compound, space group, system, theory, remark, result
diamond cubic Si, Fd-3m, "Sn_Si-Pt_Si pair, charge -1, spin 1/2, about C1 symmetry, nucleus: Sn with 3 Si at 2.55 to 2.56 Å and 1 Pt at 2.56 Å, part of the defect, 2.56 Å from the atom with the most spin", DD-PBE0 on HSE06 geometries, sensitive to the k-mesh; the isotropic part lacks core polarization, isotropic ¹¹⁹Sn hyperfine coupling a 79.3 MHz; axial ¹¹⁹Sn hyperfine coupling b (A∥ = a + 2b) -1.97 MHz
zinc-blende InP, F-43m, "Si on In's site next to interstitial H, charge +1, spin 1/2, about C3v symmetry, nucleus: P with 1 Si at 2.27 Å and 3 In at 2.60 to 2.64 Å, 4.43 Å from the atom with the most spin, mean of 3 alike", PBEsol on HSE06 geometries, this charge is never the stable one, net spin on the atom (in its Voronoi cell) 0.040 electrons
the reaction Ru(dmbd)(CO)3* → Ru(CO)3* + dmbd* on Al-terminated RuAl(100) precovered with 1.9 CH3CH(CH2)CH3 per nm², -, "1.61 nm² cell, dmbd: 2,3-dimethylbutadiene", harmonic transition-state theory on RPBE//rev-vdW-DF2, "DFT didn't follow the whole path; may be too fast, as any rise to the separated fragments isn't counted; the reactant is unbound in this method, so this means little", log10 of the forward rate constant in s⁻¹ (200 °C) 10.6; log10 of the forward rate constant in s⁻¹ (300 °C) 11.0; log10 of the forward rate constant in s⁻¹ (400 °C) 11.4
"N2O/Al(111), clean surface", -, "molecular adsorption, coverage 0.91 nm⁻²", rev-vdW-DF2, "the same calculation in r2SCAN+rVV10 missed its lab check; at best metastable, as a reacted form is lower in r2SCAN+rVV10", adsorption energy (negative if bound) -1.43 eV
a shorted capacitor of wurtzite Ga0.67Sc0.33N (0001) between N-ended HfN(111) electrodes, -, "8 cation planes thick, ordered alloy with zigzag chains of the rarer cation, rock-salt HfN strained to fit the film, abrupt single-domain model", PBEsol on r²SCAN+rVV10 geometries, the same calculation in HSE06 missed its lab check; an electrode reconstructed, electron barrier (interface that the polarization points away from) 2.52 eV; electron barrier (interface that the polarization points toward) 1.10 eV; hole barrier (interface that the polarization points away from) 0.45 eV; hole barrier (interface that the polarization points toward) 1.86 eV
MgZnO2, Pmc2_1, "Ir_Mg, chemically ordered alloy, growth conditions giving the lowest formation energy, Δμ(Ir) = 0 eV, Δμ(Mg) = -4.52 eV with respect to elemental Ir and Mg", r²SCAN with HSE06 band edges, the host itself is unstable; the chemical potentials are unsure; the defect may not keep this charge in a larger cell; not checked against measurements, formation energy with Fermi level at valence band top (charge -2) 11.59 eV
α-cristobalite SiO2(101) with 4.9 single silanols per nm², -, "C atom (in C3H8O2V; bonded to 3 H and C; one of 2 alike) of the adsorbed product of the step O-VO(OiPr)2* → O-VHO(OiPr)* + Me2C=O (earlier: VO(OiPr)3 binds at O-H and loses OiPr as iPrOH), coverage 0.61 per nm²", r²SCAN ΔSCF on r²SCAN+rVV10 geometries, not checked against measurements; the product may have lower forms, core-level C 1s binding-energy shift (relative to C bonded to 3 H and C in gaseous VO(OiPr)3) -0.04 eV; initial-state part of the C 1s shift (relative to C bonded to 3 H and C in gaseous VO(OiPr)3) 0.55 eV; final-state (screening) part of the C 1s shift (relative to C bonded to 3 H and C in gaseous VO(OiPr)3) -0.59 eV
Ga-substituted wurtzite Zn0.67Mg0.33O (cation-site fraction 8.33%) with compensating cation vacancies (cation-site fraction 4.17%), -, "fully relaxed, single Zn26Mg16Ga4O48 SQS", r²SCAN+rVV10, -, volume per cation site 23.19 Å³; c/a ratio 1.569; mean internal parameter u 0.3952
Cu(111)/w-Ga0.67Sc0.33N(0001)/Cu(111) capacitor in short circuit, -, "t = 8 cation layers, ordered zigzag chains of minority cations, fcc Cu strained to film, monodomain, abrupt interfaces, layers numbered along +P", r²SCAN+rVV10, not checked against measurements, mean cation Bader charge in cation plane 7 1.69 e; mean cation Bader charge in cation plane 8 1.48 e
bare Ru(0001), -, "Cl atom (bonded to 3 Ru of the surface; one of 2 alike) of reacted WCl6 (split into Cl4W (on Ru) and 2 × Cl (on Ru)), coverage 0.99 per nm²", PBEsol ΔSCF on r²SCAN+rVV10 geometries, "its lab check passed, but had no case like this; other products may be lower", "core-level Cl 2p3/2 binding energy (from the Fermi level, calibrated to one measured line) 198.95 eV"
Mg/Mo co-doped tetragonal HfO2 (P42/nmc) with 3.12% Mg and 3.12% Mo on the cation sites, -, "fully relaxed, single Hf30MgMoO64 SQS", r²SCAN, the same calculation in r2SCAN+rVV10 missed its lab check, energy relative to the polar Pca21 phase 51.7 meV per formula unit
α-Al2O3, R-3c, "Zn on Al's site next to interstitial H, in its lowest form at each charge", HSEsol, not checked against measurements, "relaxation volume (charge 0) 6.9 Å³; slope of the formation energy with tensile biaxial strain in the (001) plane (charge 0) -195 meV/%; slope of the formation energy with tensile strain under uniaxial stress along [100] (charge 0, minimum over orientations) -108 meV/%; slope of the formation energy with tensile strain under uniaxial stress along [100] (charge 0, maximum over orientations) -45 meV/%"